Simulation summary

Q: What does r2SCAN give for Ta₂AmRb₂O₇ (space group I4/mmm)?
A: The ⟨V_Bader⟩(Rb) is 24.3 Å3, the ⟨V_Bader⟩(Am) is 18.7 Å3, the ⟨V_Bader⟩(Ta) is 9.1 Å3 and the ⟨V_Bader⟩(O) is 13.6 Å3.